Computed values

orthorhombic MgZnSe2 [Pmn2_1, no. 31], Se-on-Zn antisite (Se_Zn) by r2SCAN+rVV10 with HSE06 band edges → charge-state transition level (-1/-2) referenced to the VBM 2.34 eV, charge-state transition level (-1/-2) under the CBM 0.64 eV
orthorhombic BaC8(0 0 1) slab [Fddd, no. 70], terminated by 8 C over Ba and, on the other side, terminated by Ba over 8 C by r²SCAN → average surface energy 0.37 J/m^2, average of the principal surface stresses (mean of both faces, tension positive) 1.3 N/m
κ-Zr9Mo4Fe, neutral Fe vacancy (V_Fe), Fe-rich by r²SCAN → formation energy of the unrelaxed defect 0.40 eV, change in total magnetic moment -1.8 μ_B
bixbyite In2O3 [Ia-3], interstitial O by PBE0 → charge-state transition level (+2/+1) referenced to the VBM 1.03 eV, charge-state transition level (+1/0) referenced to the VBM 1.41 eV, charge-state transition level (0/-2) referenced to the VBM 2.85 eV
wurtzite MgTe [P63mc], Te vacancy by r2SCAN+rVV10 with HSE06 band edges (remark: further charges may be stable) → number of unpaired electrons in the +2 charge state 0.00, number of unpaired electrons in the 0 charge state 0.00, number of unpaired electrons in the -1 charge state 1
tetragonal DyPS4 [I4_1/acd, no. 142], F incorporated on the S sublattice (F_S), site 32g at 0.09 0.11 0.0 by r2SCAN with HSE06 band edges → emission FWHM at 300 K for electron capture in charge state 0 0.55 eV
triclinic SbOF3 [P-1, no. 2], H interstitial defect (H_i), in equilibrium with the phases into which the crystal would decompose by r2SCAN+rVV10 with HSE06 band edges → defect formation energy E^f for a mid-gap Fermi level 0.06 eV
In2SnO5 [Cmcm], N on O's site, site 4c at 0 0.75 0.25 by r2SCAN with HSE06 band edges → charge-state transition level (+1/0) referenced to the VBM 0.99 eV, charge-state transition level (+1/0) under the CBM 1.93 eV, charge-state transition level (0/-1) referenced to the VBM 1.66 eV, charge-state transition level (0/-1) under the CBM 1.26 eV
monoclinic HgCd2S3 [Cc, no. 9], Hg vacancy (V_Hg), in the growth that favours it most by r2SCAN+rVV10 with HSE06 band edges (remark: further charges may be stable) → formation energy in the +2 charge state with the Fermi level at the valence band maximum 1.30 eV, formation energy in the 0 charge state with the Fermi level at the valence band maximum 2.36 eV, formation energy in the -1 charge state with the Fermi level at the valence band maximum 3.00 eV, formation energy in the -2 charge state with the Fermi level at the valence band maximum 3.69 eV
Sr2Si5N8 [Pmn21], (010) surface, ending in Si over 2 N by r²SCAN → outward displacement of the outermost Si atoms relative to the slab centre 0.03 Å
rhombohedral Cd4ZnSe5 [R3m, no. 160] by r2SCAN+rVV10 with HSE06 band edges → p-type pinning energy E_pin(p) − E_VBM -0.26 eV, n-type doping limit (E_CBM − EF) -0.66 eV
tetragonal Sr3Ru2O7, neutral Ru vacancy (V_Ru), Ru-rich by r²SCAN → energy of formation 1.38 eV